Compound  Symmetry  System  Theory  Result  experiment
In2O3  C2/m  under 5 GPa pressure  DFT (r2SCAN)  conduction-band effective mass 0.17 m_0  In2O3 (Ia-3) at ambient pressure: electron mass = 0.3 m_e (crystalline)
Al4Cu2Fe  R-3m  ordered, space group R-3m, 50% unlike pairs  DFT (r2SCAN)  E_rel (reference: R-3m ordering, 100% unlike pairs) 75.80 meV atom⁻¹  -